Co(acac)2 adsorbed on Si-terminated CoSi2(111) precovered with 5.4 Cl per nm², 1.49 nm² cell, acac: acetylacetonate by rev-vdW-DF2 -> shortest bond from adsorbate Co to surface Si 2.31 Å, shortest bond from adsorbate Co to surface Co 2.61 Å, shortest bond from adsorbate O to surface Si 1.72 Å, longest C-C bond length within the adsorbate 1.51 Å, longest Co-O bond length within the adsorbate 2.11 Å, longest C-O bond length within the adsorbate 1.33 Å